DFT results

r²SCAN+U predicts that TiCl4 (space group P21/c) has a modulus of rigidity of 3 GPa and a Young's modulus E of 6 GPa. r²SCAN predicts that MgTaRuIr (space group F-43m) has a cell volume per atom of 15.1 A^3/atom. r²SCAN predicts that Ti5CN3 (space group R-3m) has a calculated band gap of 0.00 eV. r²SCAN predicts that B4CaW (space group No. 65) has a bulk modulus B_0 of 205 GPa. HSE06 gives Cd5ZnO6 (space group C2/m) a cell volume per atom of 12.5 A^3/atom. HSE06 gives Ba2F2O2Zn (space group No. 64) a calculated band gap of 3.06 eV. a search for surface states (r²SCAN+rVV10) gives AgAl5Te8 (space group No. 111) a semilocal-DFT surface bandgap of 1.20 eV. r²SCAN predicts that Re2Si3 (space group I4/mmm) has a ρ of 11.71 g cm⁻³, an atomisation energy per atom of 6.14 eV per atom and a density of states at the Fermi level of 0.163 per eV per atom. r²SCAN+U+rVV10 predicts that Cu5O6Ta (space group No. 12) has a calculated band gap of 1.32 eV. r²SCAN+rVV10 predicts that NiNb3F18 (space group P-1) has a modulus of rigidity of 15 GPa and a Young's modulus E of 37 GPa. r²SCAN+rVV10 gives the (131) surface of CaSn2Bi (space group Cmcm) a work function φ of 3.92 eV. r²SCAN+rVV10 predicts that F16O16P8RuTl7 (space group No. 12) has a formation energy from the elements of -2.19 eV per atom. RPBE gives the (010) surface of LaOs2Si (space group No. 63) a ΔE_ads of undissociated N2 at the RPBE level of -0.75 eV. PBEsol gives the (001) surface of CdMgP2Sr (space group No. 11) a specific surface energy of 0.67 J/m². r²SCAN gives the (0001) surface of Al5Pd3 (space group No. 166) a specific surface energy of 1.39 J/m². r²SCAN gives delafossite AgO2Sc (space group No. 166) a cell volume per atom of 13.8 A^3/atom. r²SCAN+rVV10 predicts that a neutral antimony-site vacancy in BaSb2Te4 (space group No. 62) (Sb-rich growth conditions) has a defect formation enthalpy ΔH_f of 1.35 eV. PBEsol predicts that the (210) surface of CaRhGe3 (space group Pm-3n) has a specific surface energy of 1.10 J/m². r²SCAN gives SrY4O6 (space group Cmcm) a bulk modulus B_0 of 135 GPa. r²SCAN gives the (211) surface of Au2HfIn (space group No. 225) a work function φ of 4.25 eV. PBEsol predicts that GeWO4 (space group P21/c) has a bulk modulus B_0 of 62 GPa. r²SCAN+rVV10 predicts that Ni2GeSe (space group Pmma) has a ρ of 7.82 g cm⁻³, an energy above the convex hull of competing phases of 109 meV atom⁻¹, an atomisation energy per atom of 4.37 eV per atom and a density of states at the Fermi level of 0.47 per eV per atom. HSE06 gives Ca4Ge2S3 (space group No. 194) a calculated band gap of 1.23 eV. r²SCAN predicts that Co4Cu3Hf4Mg3Sb7 (space group No. 44) has a cell volume per atom of 18.8 A^3/atom.